Q: What does HSE give for a H–N defect pair (Hᵢ–N_{O}) in polar orthorhombic hafnium(IV) oxide (space group Pca2₁, no. 29) (charge -1, spin 1/2, on the O site with 3 Hf at a mean 2.10 Å, about C1 symmetry, nucleus: Hf with 7 O at 2.06 to 2.26 Å, with the most spin) (remark: hardly checked against measurements for such a metal; this charge is never the stable one; the electron may be partly the host's own; the orbital term is left out, and may be large; the isotropic part lacks core polarization)?
A: The smallest-magnitude principal value of the ¹⁷⁷Hf hyperfine tensor is -11.2 MHz, the hafnium-177 hyperfine interaction tensor eigenvalue with the middle absolute value is 13.9 MHz and the ¹⁷⁷Hf HFC principal value Aii (greatest in magnitude) is -16.7 MHz.